SiF3–N(CH3)SiH3 + H2O (aqueous Si–N cleavage assisted by H3PO4, SiCN cluster model), associative pathway, 3 additional explicit waters, etchant concentration 1 mol/L | r2SCAN-D4/SMD//B3LYP-D4 (remark: this method missed its lab check; no saddle was found, so a constrained structure stands in for it) | Gibbs free energy of the fifth transition state (Si–N bond cleavage) relative to the separated reactants at 25 °C: -4.5 kJ/mol